{"formula": "NiGeF6", "sg": "R-3", "xc": "r2SCAN+U, quasi-harmonic to first order", "mean linear thermal expansivity α (r2SCAN+U, T = 300 K) [10⁻⁶/K]": 20.5, "thermodynamic Grüneisen parameter at room temperature from r2SCAN with a Hubbard U correction": 0.72, "r2SCAN+U thermal pressure coefficient at room temperature [MPa/K]": 2.04, "coefficient of linear thermal expansion (CLTE) in the a direction at room temperature calculated with r²SCAN+U [10⁻⁶/K]": 28.6, "b-axis thermal expansion coefficient at room temperature (r2SCAN+U) [10⁻⁶/K]": 28.6, "r2SCAN+U CTE along c at room temperature [10⁻⁶/K]": 4.1}